Simulation summary

[r²SCAN] Ti at the Σ27 (115)[1-10] symmetric tilt grain boundary in fcc Cu, substituting for Cu 0.3 Å from the boundary plane, one solute atom per 1.00 nm² (remark: this method missed its lab check): segregation energy relative to a substitutional site in bulk Cu (negative = favorable segregation) = 0.02 eV